Computed values

Formula, Space group, Functional, Electron band mass [m_0]
O5Sc2Sr2, P4/mmm, DFT (PBEsol), 0.74
O6Sc2SnZn, R3, r2SCAN meta-GGA, 0.45